r²SCAN ΔSCF gives a Ga atom (neighbours O at 1.85, 1.85 and 1.90 Å; H at 1.60 Å; nearest metal Zn at 3.05 Å; 1.6 Å from the defect) at an O vacancy holding one H (charge +1; as H on metal; the missing O was bonded to 1 Ga and 2 Zn; nearest metals Ga at 1.7 Å, Zn at 2.2 Å, Zn at 2.3 Å, Ga at 3.2 Å and Ga at 3.4 Å) in non-crystalline InGaZnO4 (remark: not checked against measurements; a learned potential made the glass; without the cell's charged background, about 0.2 eV higher per unit of positive charge) a XPS chemical shift ΔEb of the Ga 2p level relative to its mean in the defect-free film of 0.07 eV. TASK on r²SCAN geometries predicts that R3m-phase InGaZnO4 doped on the In site at Nb/(Nb + In) = 11.1 at.% (1.4×10²¹ Nb atoms/cm³) (crystal with Ga and Zn in separate layers, periodic array of neutral dopants, at the undoped r2SCAN lattice, site symmetry m, no spin-orbit coupling) (remark: not checked against measurements; another form is close in energy, and other methods may prefer it; dopant states pin the Fermi level, so the carrier count is an estimate) has a mean energy of the minority-spin Nb d level in the conduction band (above the valence band edge) of 4.93 eV, a bottom of the minority-spin Nb d level in the conduction band (above the valence band edge) of 4.45 eV, a top of the minority-spin Nb d level in the conduction band (above the valence band edge) of 5.61 eV, an occupied fraction of the Nb d-derived minority-spin level inside the conduction band of 0.0 % and a share on Nb of the minority-spin Nb d level in the conduction band of 62 %. HSE06-D3(BJ)//r²SCAN+rVV10 predicts that the reaction [C5H7O2]* + HfCp(NMe2)3 → NMe2* + [C5H7O2]Hf(C5H5)(NMe2)2* (HfCp(NMe2)3 = (cyclopentadienyl)tris(dimethylamido)hafnium) at a full inhibitor layer of acetylacetone (enol) (bound by Hacac + OH* → C5H7O2* + H2O; 3.3 per nm²) on amorphous HfO2 with 6.7 OH per nm² (1.19 nm² cell) (remark: not checked against measurements; one patch of a glass that a learned potential made) has a ΔE_rxn (separated reactants → adsorbed products) of 0.44 eV. ωB97M-V/SMD//B3LYP-D4 with no outer waters gives the aqueous conversion of [Hf(C2H5O2)(OH)3(H2O)] (distorted octahedral, singlet, ligand bound by 1 alcohol O and 1 alcohol OH, protonated at coordinated alcohol O) to [Hf(C2H6O2)(OH)4(H2O)] (octahedral, singlet, ligand bound by 1 alcohol OH, protonated at alcohol O and coordinated alcohol O) (balanced by liquid water; ligand, in any protonation state: ethylene glycol) (remark: not checked against measurements) a standard Gibbs energy change (ΔG°, 25 °C) of 13.6 kJ/mol. r²SCAN+rVV10 gives As on Cd's site in wurtzite CdSe (space group P63mc) a Q_Bader(As), q = +2 of 0.67 e and a Q_Bader(As), q = +1 of 0.68 e. transition-state theory on HSE06-D3(BJ)//r²SCAN+rVV10 predicts that the reaction H* + H* → H2(g) (recombinative desorption) at neighbouring atoms of two dimers in one row (Si-H and Si-H) on otherwise clean 2×1 surface of fully strained Si0.25Ge0.75(001) on Si, in-plane strain −3.0% (2.36 nm² cell) (remark: r2SCAN+rVV10 missed its lab check on barriers; a state with two lone dangling bonds may have a lower, spin-polarized form; one random arrangement of the alloy) has a log10(k/s⁻¹) at 300 °C of -3.0, a log10(k/s⁻¹) at 400 °C of -0.6 and a log10(k/s⁻¹) at 500 °C of 1.2. transition-state theory on rev-vdW-DF2//r²SCAN+rVV10 gives the reaction [C2H3O2]* + HfCp(OMe)3 → OMe* + [C2H3O2]Hf(C5H5)(OMe)2* (HfCp(OMe)3 = (cyclopentadienyl)trimethoxohafnium) at a full inhibitor layer of acetic acid (bound by AcOH → C2H3O2* + ½ H2; 7.6 per nm²) on clean ruthenium (0001) surface (1.57 nm² cell, gas at 10 Pa) (remark: not checked against measurements; from a constrained structure, not a true saddle; its electronic state is in doubt; the final products' energy is unknown; with estimated vibrations) a log₁₀ of the net reaction rate per surface site (s⁻¹) at 150 °C, side reactions ignored of -64.3, a log₁₀ of the net reaction rate per surface site (s⁻¹) at 250 °C, side reactions ignored of -53.1 and a log₁₀ of the net reaction rate per surface site (s⁻¹) at 350 °C, side reactions ignored of -45.4. PBE0-D4//rev-vdW-DF2 gives solid Co(C12H20P)(acac) (C12H20P has SMILES CC(C)(C)c1ccc(C(C)(C)C)[p-]1) (molecular crystal, space group P-1, 2 formula units per primitive cell) (remark: the same calculation in rev-vdW-DF2 missed its lab check on differences between like compounds) a static energy of sublimation ΔE_sub, phonons and molecular vibrations excluded of 110.9 kJ/mol, an enthalpy of sublimation at 298 K, estimated as the static sublimation energy minus 2RT of 105.9 kJ/mol and a ΔE_disp (D4 part of the static sublimation energy) of 126.3 kJ/mol. rev-vdW-DF2//r²SCAN+rVV10 predicts that the reaction Ga(CH3)3(g) → Ga(CH3)2* + CH3* (dissociative adsorption; Ga(CH3)2 goes to the N atom and CH3 to the Ga atom) at two bonded surface atoms (bare Ga and bare N) on clean GaN(10-10) with one In atom substituted at the nearest same-type surface site not bonded to the reaction site (1.32 nm² cell) (remark: not checked against measurements) has an adsorption energy before reaction (negative if bound) of -1.37 eV and an E(product) − E(separated reactants) of -2.23 eV. rev-vdW-DF2 predicts that NH3 on N(CH3)2-precovered Mo(110) (4.5 N(CH3)2/nm²) (1.12 nm² cell) (remark: the layer rearranges into a higher form than its reference, and a lower one may exist) has a minimum adsorbate–surface N–Mo distance of 2.31 angstrom and a longest N-H bond length in the adsorbate of 1.03 angstrom. ωB97M-V/SMD//B3LYP-D4 predicts that the first transition state in the aqueous cleavage of the Si-H bond of Si(OSiH3)3-H (a cluster model of silicon's native oxide) by HF2⁻ (3 further explicit waters, etchant at 1 mol/L, associative path; at this point: Si-F forms and Si-O forms) has a WBI of the Si–H bond to the leaving group of 0.81, an intrinsic atomic orbital (IAO) charge on the Si center of 1.59 e and a q_IAO(leaving H) of -0.25 e. B3LYP-D4/C-PCM gives the second transition state in the aqueous cleavage of the Ge-H bond of Ge(SiH3)(OH)2-H (a cluster model of SiGe) by OH⁻ (3 further explicit waters, etchant at 1 mol/L, associative path; at this point: Ge-H breaks) a d(Ge–H) for the bond to the leaving group of 2.602 angstrom and an imag. freq. (abs. value) of 133 1/cm. r²SCAN + T-matrix and Boltzmann transport gives the As_Mg defect in MgO (charge +1, no free-carrier scattering, 1e20 defects/cm³) (remark: this method missed its lab check on dopants that give free carriers; the defect's scattering is probably a little low) a lattice thermal conductivity at 300 K with a boundary scattering length of 20 nm of 17.0 W/m-K, a lattice thermal conductivity at 300 K with a boundary scattering length of 100 nm of 26.4 W/m-K and a lattice thermal conductivity at 300 K with a boundary scattering length of 1000 nm of 35.2 W/m-K. PBEsol + Kubo-Greenwood gives a random distribution of interstitial oxygen in Al3Ru2 (space group No. 139) (3.0 per 100 lattice sites, atoms at rest, averaged over directions) (remark: not checked against measurements; the extrapolation to zero broadening is over 20% unsure) a ρ0 of 51.6 micro-ohm cm and a residual resistivity per unit defect concentration of 17 μΩ cm per % of sites. ωB97M-V//ωB97X-D3(BJ) predicts that gaseous Ru(PF3)4 (name: tetrakis(trifluorophosphine)ruthenium) has a ground-state multiplicity of 1. r²SCAN-D4/SMD//B3LYP-D4 gives the aqueous reaction of HCl with Ge(OH)3-NH2 (a model cluster for the oxidised surface of germanium nitride) that breaks the Ge–N bond (3 further explicit waters, etchant at 1 mol/L, its parts already together, associative path) (remark: this method missed its lab check; the change with temperature is unreliable) a log10 of the Eyring rate constant per bond (s⁻¹) at 80 °C and 1 M preassociated etchant of 6.7.